formula, space group, system, functional, remark, result
clean W(110) surface, -, "MoCl5 adsorbed on a full inhibitor layer of hexafluoroacetylacetone (enol) (bound by Hhfac → C5HO2F6* + ½ H2; 2.0 per nm²), 10 Pa gas pressure, 1.48 nm² cell", transition-state theory on r2SCAN+rVV10, not checked against measurements; with estimated vibrations, "log10 θeq of the intact molecule at 400 °C, neglecting reactions 0.0"
monoclinic ZrO2, P2_1/c, "Zn incorporated on the Zr sublattice (Zn_Zr), q = -2, w/o free-carrier scattering, directional avg.", r2SCAN + T-matrix and Boltzmann transport, this method missed its lab check on dopants that give free carriers; the defect's scattering is probably a little low; the host's anharmonic force constants fit less well than usual, phononic thermal conductivity at 300 K with 1 × 10¹⁷ defects per cubic centimeter 10.8 W m⁻¹ K⁻¹; lattice component of the thermal conductivity at 300 K with 1 × 10¹⁸ defects per cm³ 10.7 W m⁻¹ K⁻¹; phonon contribution to the thermal conductivity at 300 K with 1 × 10¹⁹ defects per cm³ 10.4 W m⁻¹ K⁻¹; lattice contribution to the thermal conductivity at 300 K with 1 × 10²⁰ defects per cm³ 8.55 W m⁻¹ K⁻¹; lattice thermal conductivity at 300 K for a defect concentration of 1 × 10²¹ cm⁻³ 4.65 W m⁻¹ K⁻¹
amorphous SiO2 with 4.1 OH/nm², -, "band of the bend of OH bonded to Si (mixed with the motion of the slab's own bonds; Si-O stretch of OH bonded to Si; the 2nd highest in wavenumber of 3 such; one mode per cell) at the reacting site after the step O-H* + SiMe3Cl → O-SiMe3* + HCl, cell covering 1.5 square nanometres", rev-vdW-DF2, "such values missed their lab check in r2SCAN+rVV10; one small patch, and a learned potential made the glass; the product may have lower forms", band position (harmonic approximation) 1041 1/cm
amorphous In-Ga-O with In:Ga = 3:1, -, "In atom (bonded to 6 O at 2.05 to 2.29 Å), defect-free, melt-quenched sample 2", HSE06 on r2SCAN geometries, "such values missed their lab check, which had only other elements; a learned potential made the glass", ¹¹⁵In nuclear quadrupole coupling constant (C_Q) -240 MHz
amorphous In2O3 (a-In2O3), -, "O atom (neighbours In at 2.04 Å (which has 5 O), In at 2.09 Å (6 O), In at 2.20 Å (6 O); 2.33 Å from the defect) at interstitial H (charge -1; as H on metal; nearest metals In at 1.8 Å, In at 2.3 Å, In at 2.5 Å, In at 2.5 Å and In at 3.2 Å)", r2SCAN, "not checked against measurements; a learned potential made the glass; usually not the lowest form at this charge; without the cell's charged background, about 0.2 eV higher per unit of positive charge; with the core hole its sign may differ", "initial-state ΔBE(O 1s) vs. the O mean in the defect-free film -0.53 eV; O 1s BE shift (initial state only, same atom, defective minus pristine) -0.60 eV"
"isolated W atom on suspended defect-free graphene, strained 6% biaxially in tension", -, -, rev-vdW-DF2 on r2SCAN+rVV10 geometries, not checked against measurements; assumes that the spin changes freely, cross-layer diffusion barrier starting at the landing site 2.22 eV
gaseous Sb(OH)3, -, name: trihydroxoantimony, ωB97X-D3(BJ), -, zero-point vibrational energy (ZPVE) 1.086 eV; smallest harmonic wavenumber 126 1/cm; largest harmonic wavenumber 3892 1/cm
"amorphous multicomponent oxide with In, Ga and Zn cations in a mole ratio of 3:1:2", -, "O atom (bonded to 3 In and 1 Zn at 2.09 to 2.18 Å), defect-free, melt-quenched sample 7", LAK on r2SCAN geometries, "such values missed their lab check; a learned potential made the glass; the sign means little, as η is near 1", oxygen-17 quadrupolar coupling C_Q -1.50 MHz
O interstitial in amorphous In-Ga-O (In:Ga = 2:1), -, "where the defect of charge 0 is a peroxide species, first O coordinated to Ga at 1.86 Å and In at 2.17 Å, second to In at 2.22 and 2.52 Å", HISS, "a learned potential made the glass; not checked against measurements, and a related check on crystals missed; a single hole may be bound too weakly; one site in one model; includes a lasting rearrangement of the glass; a lower form of another sort isn't counted", (1-/0) level's depth below the conduction band minimum 0.87 eV; (2-/1-) level's depth below the conduction band minimum 2.15 eV; (1-/0) level relative to the valence band maximum 2.43 eV; (2-/1-) level relative to the valence band maximum 1.14 eV
CaAg, Cmcm, -, r2SCAN with spin–orbit coupling, not checked against measurements, Sharvin conductance per unit area through the (001) plane 0.633 ×10¹⁵ S/m²; Sharvin conductance per unit area through the (100) plane 0.426 ×10¹⁵ S/m²; Sharvin conductance per unit area through the (010) plane 0.489 ×10¹⁵ S/m²; Sharvin conductance per unit area through the (110) plane 0.447 ×10¹⁵ S/m²; Sharvin conductance per unit area through the (101) plane 0.579 ×10¹⁵ S/m²; Sharvin conductance per unit area through the (011) plane 0.625 ×10¹⁵ S/m²
Si(001)/Si4O5N2 system, -, "Si dangling bond (backed by three Si, a centre of the Pb family) with added S near the interface, Si side of interface 1, d = 0.9 Å", HISS, one site in one model; a lower structure may be missing; the passivant also bonds to other atoms; a nearby site is lower; a lower state of another sort isn't counted; includes a wider rearrangement of the stack; the same calculation in HSE06 missed its lab check, (+1/-1) charge transition level above the Si VBM 1.26 eV
gaseous Ni(CO)3(OH2), -, name: aquatricarbonylnickel, ωB97X-D3(BJ), -, Hirshfeld charge of the nickel atom -0.06 e; minimum Hirshfeld charge on a single CO ligand -0.05 e; highest sum of the C and O Hirshfeld charges within one carbonyl ligand -0.03 e; Hirshfeld charge on the aqua ligand 0.18 e
the reaction cyclo[CCHCH(O)CHCH]* + O* → cyclo[CCCH(O)CHCH]* + OH* on Ir(211), -, -, rev-vdW-DF2, this method missed its lab check, activation barrier with respect to the separately adsorbed reactants 1.49 eV
hydroxylated α-Al2O3(0001) with a bridging OH density of 15.3 nm⁻², -, "band of the bend of OH bonded to two Al (the 3rd highest in wavenumber of 3 such; one mode per cell) at the reacting site before the step O-H* + HfI4 → O-HfI3* + HI, cell covering 1.4 square nanometres", rev-vdW-DF2, "such values missed their lab check in r2SCAN+rVV10; less sure, as it couples to atoms that were held", band position (harmonic approximation) 741 1/cm
the aqueous cleavage of the Si-N bond of SiF3-N(SiH3)2 (a cluster model of silicon nitride) by F⁻, -, "3 further explicit waters, etchant at 1 mol/L, associative path", ωB97M-V/C-PCM//B3LYP-D4, "this method missed its lab check; no saddle was found, so a constrained structure stands in for it; in ωB97M-V/SMD it lies below a neighboring minimum, so is no barrier from that side", Gibbs free energy of the first transition state (Si-F bond formation) relative to the separated reactants at 25 °C 38.9 kJ/mol
zircon-type HfSiO4, -, "H–H defect pair (H_i–H_i), charge 0, C2 symmetry, atom: the other of the defect's two H, with 1 H and 1 Hf as neighbours", r2SCAN, -, valence angle ∠(H–H–Hf) 80 degrees